First-principles data

| compound | symmetry | case | method | remark | result | measured |
|---|---|---|---|---|---|---|
| tetragonal AlBe2PN4 | No. 121 | - | HSE06 | - | calculated min. direct gap 4.97 eV; crystal density 3.30 g/cc; energy relative to competing phases -5 meV atom⁻¹ | - |
| orthorhombic Sn2HfO6 | No. 58 | - | HSE06 | - | calculated min. direct gap 3.70 eV; calculated E_gap with SO coupling 3.71 eV | - |
| BiMgCdAlTe2 | R3m | - | HSE06 | - | calculated min. direct gap 0.99 eV | - |
| orthorhombic AuCs3Br | No. 40 | (031) slab | r2SCAN+rVV10 | - | surface energy γ 0.19 J m-2 | - |
| orthorhombic Te2SeO7 | No. 31 | - | r2SCAN+D4 | - | compression modulus 33 GPa | - |
| wurtzite beryllium telluride | - | - | r²SCAN | - | hydrostatic piezoelectric charge coefficient 0.5 pC/N; minimum principal piezoelectric strain coefficient for a field along the polar axis -1.3 pC/N; maximum shear piezoelectric coefficient 3.9 pC/N; highest piezoelectric coupling k² for thickness-shear vibration 1.0 %; clamped piezoelectric film sensing FoM 2.9 GV/m | - |
| trigonal Zr3Sc4Ge2N10 | No. 164 | (0001) slab | r²SCAN | - | surface energy γ 0.10 J m-2 | - |
| monoclinic NaPO2F2 | No. 15 | - | r2SCAN+rVV10 | - | mean atomic volume 13.0 Å^3/atom | - |
| monoclinic La2Sr2Ge2O9 | No. 14 | (20-1) slab | r²SCAN | - | surface energy γ 0.97 J m-2 | - |
| trigonal AlSiCN | No. 156 | temperature: 300 | r²SCAN | - | lattice thermal conductivity along the c axis at 300 K (BTE, r2SCAN) 227.04 W/(m·K) | - |
| Y2Ge2O7 | C2/m | (132) surface | r2SCAN+rVV10 | - | surface energy γ 1.30 J m-2 | - |
| tetragonal AuAg2Sb | No. 139 | - | r²SCAN | - | degree of current spin polarization (negative when minority-spin dominated) 0.00 %; min. plasma freq. over all directions 6.70 eV; maximum plasma frequency over all directions 7.39 eV; product of bulk resistivity and electron mean free path 10.8 10⁻¹⁶ Ω m²; best-axis ρλ product 10.3 10⁻¹⁶ Ω m²; ρλ figure of merit along the least favorable axis 12.0 10⁻¹⁶ Ω m² | - |
| orthorhombic InCd2AsS2 | No. 36 | (310) slab | r2SCAN+rVV10 | - | surface energy γ 0.53 J m-2 | - |
| hexagonal Nb2ZrC3 | No. 194 | - | anisotropic Eliashberg theory in r2SCAN | - | anisotropic Eliashberg T_c (r2SCAN, with any spin-orbit correction) 5.6 K | - |
| orthorhombic InSbTe | No. 62 | temperature: 600, doping: 19 | a constant relaxation time in r2SCAN with spin-orbit coupling | - | S (n_e = 10¹⁹ cm⁻³, T = 600 K, constant τ) -397 uV/K; Seebeck coefficient at 600 K and a hole concentration of 10¹⁹ cm⁻³ in the constant relaxation time approximation 409 uV/K | - |
| MgHfH4 | R3m | - | r²SCAN | - | ΔE_f -0.41 eV/atom | - |
| BeAlAsSe | R3m | - | HSE06 with spin-orbit coupling where it matters, averaged at 300 K, over all directions | - | average effective mass of holes with the HSE06 hybrid functional 0.43 mₑ | - |
| V6PtBe | Pm-3 | - | r²SCAN | - | ΔE_f -0.27 eV/atom | - |
| monoclinic Zn2CdBeP4 | No. 4 | (001) slab | r²SCAN | - | ionization potential (IP) 4.66 eV | - |
| monoclinic AlSrGeBO6 | No. 14 | - | r²SCAN | - | compression modulus 164 GPa | - |
| Hf2CoRhSb2 | I-42d | (110) surface, no spin | r²SCAN | - | surface energy γ 1.81 J m-2 | - |
| TlBi3Te2I6 | C2 | (010) surface | r2SCAN+rVV10 | - | surface energy γ 0.23 J m-2 | - |
| tetragonal Pd6PH2 | No. 123 | - | r²SCAN | - | shear elastic modulus 51 GPa; tensile modulus 138 GPa | - |
| rhombohedral Au3Fe4CuO8 | No. 166 | - | r2SCAN+U | - | ΔE_f -1.13 eV/atom | - |
| tetragonal CuRbGeS3 | No. 103 | (201) slab | r²SCAN | perhaps lowered by a distortion | surface energy γ 0.24 J m-2 | - |
| Ti4SiC3 | P63/mmc | - | anisotropic Eliashberg theory in r2SCAN | - | T_c (anisotropic Eliashberg, r2SCAN) 2.7 K | - |
| Ag2HgSnS4 | Pmn21 | - | HSE06+D3 | - | magnetic moment per atom 0.00 μB/atom | - |
| pyrite FeS2 | Pa-3 | - | r²SCAN | - | largest principal value of the r2SCAN BTE lattice thermal conductivity tensor at 300 K 42.59 W/(m·K) | - |
| antifluorite lithium oxide | - | - | r²SCAN | - | ΔE_f -1.98 eV/atom | formation enthalpy = -597.9 kJ/mol (cubic, 298.15 K) |
| hexagonal Tc2MoC2 | No. 194 | - | r²SCAN | - | shear elastic modulus 227 GPa; tensile modulus 563 GPa | - |
| monoclinic Sn4AlGaRb2 | No. 4 | - | AMSET without the carriers' screening of phonons (r2SCAN's bands fitted to HSE06's, with spin-orbit coupling) | - | μ_p at 600 K from AMSET 88 cm²/Vs; AMSET thermopower at 600 K for 10¹⁹ cm⁻³ hole doping 420 uV/K; hole mobility μ_h at 600 K along the second-highest-mobility axis (AMSET) 60 cm²/Vs; inverse hole lifetime due to polar phonons in the impurity-free crystal at 600 K 24.3 per ps; POP share of the total hole scattering rate at 600 K (pure crystal) 74 %; σ (p = 10¹⁹ cm⁻³, 600 K, AMSET) 111 S/cm | - |
| Ni2PdP | Cmcm | - | r²SCAN | - | magnetic moment per atom 0.00 μB/atom | - |